Calculated properties

MoO2F2* + B* -> MoO2F* + BF* on Mo (110) by rev-vdW-DF2 (remark: the barrier may be too low, as DFT didn't follow the whole path) -> Mo-F distance in the transition state (breaking bond) 2.05 Å, F-B distance in the transition state (forming bond) 1.89 Å, magnitude of the transition state's imaginary frequency (rigid slab) 300 cm-1, net Bader charge on the adsorbate in the transition state -2.22 e, zero-point correction to the forward barrier -0.01 eV
the reaction Mo(NH2)F* + H* → Mo(NH2)* + HF* on Mo/N-terminated β-Mo2N(001) by rev-vdW-DF2 (remark: the saddle is only one stage's, and another may be higher; DFT didn't follow the whole path) -> Mo-F distance in the transition state (breaking bond) 3.58 Å, F-H distance in the transition state (forming bond) 0.97 Å, magnitude of the transition state's imaginary frequency (rigid slab) 40 cm-1, net Bader charge on the adsorbate in the transition state -0.19 e, zero-point correction to the forward barrier 0.08 eV